Computed values

Ge(100)-(2×1), with one H on each dimer atom, etch step (*Ge)2GeBr2 + HBr(g) → (*Ge)GeBr3 + *GeH (HBr breaking the Ge-Ge back bond; once the site has reacted with 1 HBr), 1.28 nm² cell by r2SCAN+rVV10 => ZPE correction to the reactant adsorption energy 0.02 eV, zero-point energy difference, product minus isolated reactants 0.05 eV
dimerized silicon (100)-(2×1) whose dimers each carry one hydrogen atom and one NH$_2$ group, the latter always on the same side of the row, reaction N-H* + AlCl3 → N-AlCl2* + HCl (first ligand exchange), slab area 1.18 nm² per cell by r2SCAN+rVV10 => zero-point energy correction to the adsorption energy before reaction 0.08 eV, change in zero-point energy from isolated reactants to isolated products -0.07 eV
(0001)-oriented β-Si$_3$N$_4$ covered by NH$_2$ and NH species at respective areal densities of 6.0 and 6.0 per nm², etch step (*N)2(*NH)SiCl + HCl(g) → (*N)(*NH)SiCl2 + *NH (HCl breaking the Si-N back bond (to *N)), supercell cross-section 1.50 nm² by r2SCAN+rVV10 (remark: a proton is already shared or passed in the adsorbed state) => ZPE correction to the reactant adsorption energy 0.14 eV
Si0.5Ge0.5(100)-(2×1), with one H on each dimer atom, etch step (*Ge)2(*GeH)SiH + H2O2(g) → (*Ge)(*GeH)SiH(OH) + *Ge(OH) (H2O2 breaking the Si-Ge back bond), at the Si that starts bonded to H at 1.49, Ge at 2.38, Ge at 2.39 and Ge at 2.45 Å, whose 2.39 Å bond breaks, 1.22 nm² cell by r2SCAN+rVV10 (remark: one random arrangement of the alloy) => ZPE correction to the reactant adsorption energy 0.03 eV, zero-point energy difference, product minus isolated reactants 0.06 eV
hydroxylated wurtzite ZnO(0001), OH_br density = 5.6 nm⁻² (br = bridging), reaction O-H* + Zn(acac)2 → O-Zn(acac)* + Hacac (first ligand exchange), periodic surface cell, 1.08 nm² by r2SCAN+rVV10 (remark: a bond of the adsorbed molecule has already changed; the polar slab has an unscreened field) => zero-point energy correction to the adsorption energy before reaction 0.05 eV
TiN(111), with a full layer of NH in the places of the next N, reaction N-H* + ZrCp(NMe2)3 → N-Zr(C5H5)(NMe2)2* + HNMe2 (first ligand exchange), periodic surface cell, 0.93 nm² by r2SCAN+rVV10 => zero-point energy correction to the adsorption energy before reaction 0.03 eV, zero-point vibrational energy (ZPVE) correction to the reaction energy between separated reactants and separated products 0.03 eV
α-cristobalite SiO$_2$(101) at a hydroxyl coverage of 4.9 nm⁻² (one OH per silanol Si), reaction Y-O-H* + ZrCl4 → Y-O-ZrCl3* + HCl (next cycle's ligand exchange; following O-H* + YCp3 → O-Y(C5H5)2* + CpH and then O-Y(C5H5)2* + H2O → O-Y(C5H5)(OH)* + CpH and then O-Y(C5H5)(OH)* + H2O → O-Y(OH)2* + CpH; the grafted Y is bonded to three O and one OH of the surface), slab area 1.63 nm² per cell by r2SCAN+rVV10 (remark: a surface group had already gained or lost an atom, unlike in the equation; includes a rearrangement of the surface; the starting fragment isn't quite the equation's) => zero-point energy correction to the adsorption energy before reaction 0.06 eV
hydroxylated Al$_2$O$_3$(0001) of the α phase, with 15.3 bridging OH groups per nm², reaction O-H* + SiMe(OMe)3 → O-SiMe(OMe)2* + MeOH (first ligand exchange), slab area 1.37 nm² per cell by r2SCAN+rVV10 => zero-point energy correction to the adsorption energy before reaction 0.02 eV, change in zero-point energy from isolated reactants to isolated products -0.04 eV
amorphous Si2N2O with 1.7 NH2, 3.4 OH and 3.4 NH per nm², etch step (*O)SiF3 + HF(g) → *OH + SiF4(g) (HF breaking the last Si-O back bond, with a neighbouring group of the surface as the proton's relay; once the site has reacted with 2 HF; the site also has a dative bond to *NH2), at the Si that starts bonded to F at 1.64, F at 1.64, F at 1.67, N at 1.74 and O at 1.77 Å, whose 1.77 Å bond breaks, 1.18 nm² cell by r2SCAN+rVV10 (remark: one patch of a glass that a learned potential made; one site of one small amorphous model; the reference surface relaxed to a lower form; the surface is metastable, as it has a lower form) => ZPE correction to the reactant adsorption energy 0.07 eV
amorphous AlOF, ligand transfer F* + AlCl3 → Cl* + AlFCl2, which hands Cl to a top Al atom (originally bonded to 4 F and 2 O), 1.39 nm² cell by r2SCAN+rVV10 (remark: one site of one small amorphous model; the starting site has a lower form) => zero-point correction to the adsorption energy before reaction 0.05 eV, zero-point vibrational energy correction to the overall reaction energy, separated reactants to separated products -0.01 eV
otherwise clean InP(110), reaction H2(g) + Cl* → H* + HCl(g) (exchange with a surface group; the molecule's H atom bonds to the surface group's Cl atom, and the rest of the molecule stays on the surface) at a surface In atom, a neighbouring P bears H, 1.47 nm² cell by r2SCAN+rVV10 (remark: that state lies past the path's highest saddle) => zero-point energy correction to the adsorption energy before reaction 0.07 eV
hydroxylated rutile SnO2(110), with 4.7 terminal OH and 4.7 bridging OH per nm², reaction O-H* + InCp → O-In* + CpH (first ligand exchange), 1.29 nm² cell by r2SCAN+rVV10 (remark: a bond of the adsorbed molecule has already changed; sensitive to the slab's thickness) => zero-point energy correction to the adsorption energy before reaction 0.03 eV